Computed values

crystal; space group; case; functional; remark; result
Be3MgS4; I-42m; -; a calculation of effective masses (r2SCAN on HSE06's structure, without spin-orbit coupling); -; splitting between the top two valence bands at the VBM 0.00 eV
Zr2MgN3; Immm; -; r2SCAN; -; "crystallographic density Dx 5.94 g/cm³; energy relative to competing phases 14 meV/atom; cohesive energy (E_coh) 6.30 eV atom⁻¹; density of states at the Fermi level 0.20 per eV per atom"
Sc4As3Te; Cmmm; -; r2SCAN; -; net spin moment 0.00 μB per atom
Au7Ta6C4; R-3m; (0001) face; r2SCAN; on (0001), next to Au; "r2SCAN H2O* dissociation barrier 1.62 eV; dissociative adsorption barrier of gas-phase H2O (r2SCAN) 1.38 eV; final-state energy for H2O dissociation onto adjacent sites (r2SCAN) 1.07 eV; ETS(H2O dissociation, r²SCAN) 1.38 eV"